{"compound": "low-density a-InGaZnO4 (ρ = 5.53 g/cm³)", "system": "O atom (bonded to 3 In and 1 Zn at 1.94 to 2.18 Å), quenched structure 8, no defects", "method": "HSE06 on r2SCAN geometries", "remark": "such values missed their lab check; a learned potential made the glass", "quadrupole coupling C_Q of ¹⁷O [MHz]": -2.40}
{"compound": "Si(100)(2×1) with 0.5 ML NH2 and 0.5 ML H paired on each dimer, with NH2 confined to one side of the row", "system": "N atom (in C9H24HfN3; bonded to 2 C and Hf; one of 3 alike) of the adsorbed product of the step N-H* + Hf(NEtMe)4 → N-Hf(NEtMe)3* + HNEtMe, at a coverage of 0.85/nm²", "method": "HSE06 ΔSCF on r2SCAN+rVV10 geometries", "remark": "its lab check passed, but had no case like this; the product may have lower forms", "core-level N 1s binding energy (from the vacuum level of the adsorbate-free surface, calibrated to one measured line) [eV]": 401.49}
{"compound": "amorphous In-Ga-Zn oxide (In:Ga:Zn = 1:1:2)", "system": "O atom (bonded to 1 In and 2 Ga; to 1 In, 2 Ga and 1 Zn without the defect; 3.00 Å from the defect) at interstitial H (charge +1; as a hydroxyl; nearest metals Zn at 2.3 Å, Zn at 2.6 Å, Zn at 2.6 Å, In at 2.7 Å and In at 2.8 Å)", "method": "HSE06 on r2SCAN geometries", "remark": "such values missed their lab check; a learned potential made the glass", "quadrupole coupling C_Q of ¹⁷O [MHz]": 4.04}
{"compound": "solid Ga(C6H15Sb)(tBu)3 (C6H15Sb has SMILES C[CH2][Sb]([CH2]C)[CH2]C)", "system": "molecular crystal, space group P21/c, 4 formula units per primitive cell", "method": "r2SCAN+rVV10//rev-vdW-DF2", "remark": "the same calculation in rev-vdW-DF2 missed its lab check on differences between like compounds", "static sublimation energy (no vibrations) [kJ/mol]": 131.8, "sublimation enthalpy at 298 K (estimated as the static energy minus 2RT) [kJ/mol]": 126.9}
{"compound": "monoclinic hafnium dioxide", "space_group": "P2_1/c", "system": "Ag_i, overall spin moment 0 μB when the defect charge is +3, 1 μB when it is +2", "method": "DD-r2SCAN", "remark": "the host also self-traps holes; such values missed their lab check", "vertical emission energy if radiative (hole capture at charge +2) [eV]": 0.34, "vertical photoionization energy (hole release from charge +3) [eV]": 2.65}
{"compound": "beta-trisilicon tetranitride", "space_group": "P6_3/m", "system": "(C_Si + O_N) complex, Cs geometry, charge q = 0", "method": "r²SCAN", "mean distance from C to 3 N neighbours (for the defect's C) [Å]": 1.463, "mean distance from O to 2 Si neighbours (for the defect's O) [Å]": 1.639, "net spin moment [μB]": 1}
{"compound": "the gas-phase reaction SiH3(CH2Ph) → SiH2 + toluene", "method": "ωB97M-V//PBE0-D3(BJ)", "remark": "this method missed its lab check", "activation enthalpy at 298 K (one step) [kJ/mol]": 290.6, "Gibbs energy of activation at 298 K and 1 bar (one step) [kJ/mol]": 288, "Gibbs energy of activation at 500 K and 1 bar (one step) [kJ/mol]": 286, "Gibbs energy of activation at 700 K and 1 bar (one step) [kJ/mol]": 285}
{"compound": "pristine Ru(0001)", "system": "reaction HfCp(NMe2)3 → C11H22HfN3* + H* (by C-H scission; HfCp(NMe2)3 = (cyclopentadienyl)tris(dimethylamido)hafnium) at a full inhibitor layer of methanesulfonic acid (bound by MeSO3H → CH3SO3* + ½ H2; 5.7 per nm²), less one molecule per cell,, lateral cell area 1.57 nm², under 10 Pa of gas", "method": "transition-state theory on r2SCAN+rVV10", "remark": "not checked against measurements; the inhibitors move aside, over an unknown barrier; with estimated vibrations", "Arrhenius activation energy of the reaction from the adsorbed state (250 °C) [eV]": 1.05, "log10 of the prefactor of the reaction from the adsorbed state in s⁻¹ (250 °C)": 8.4, "log10 of the rate constant of the reaction from the adsorbed state in s⁻¹ (250 °C)": -1.8, "log10 of the reaction probability per collision (250 °C)": -15.1}